Simulation summary

amorphous phase of In-Ga-Zn-O with 2:3:1 cation stoichiometry, O atom (bonded to 2 In and 2 Ga; 2.64 Å from the defect) at an O vacancy (charge +2; the missing O was bonded to 4 In; nearest metals In at 2.0 Å, In at 2.3 Å, In at 2.3 Å, In at 2.4 Å and Ga at 3.8 Å) by HSE06 on r2SCAN geometries (remark: such values missed their lab check; a learned potential made the glass; includes a lasting rearrangement of the glass) -> quadrupole coupling C_Q of ¹⁷O 3.47 MHz